DFT results

According to r2SCAN+rVV10, TlAuBr4 [I4/mcm] has an electric field gradient V$_{zz}$ at the Br site of 58.93 10²¹ V/m², an EFG asymmetry parameter η at Br of 0.27, a ν$_{NQR}$(⁷⁹Br) of 222.5 MHz and a quadrupole coupling constant (QCC) of bromine-79 of 439.9 MHz. According to r2SCAN+rVV10, YBrCl6 [C2/c] has an electric field gradient V$_{zz}$ at the Br site of -113.27 10²¹ V/m², an EFG asymmetry parameter η at Br of 0.08, a ν$_{NQR}$(⁷⁹Br) of 423.1 MHz and a quadrupole coupling constant (QCC) of bromine-79 of 845.5 MHz. According to DFT-r2SCAN, Tl$_2$PtBr$_4$ [No. 123] has an electric field gradient V$_{zz}$ at the Br site of 36.64 10²¹ V/m², an EFG asymmetry parameter η at Br of 0.09, a ν$_{NQR}$(⁷⁹Br) of 136.9 MHz and a quadrupole coupling constant (QCC) of bromine-79 of 273.5 MHz.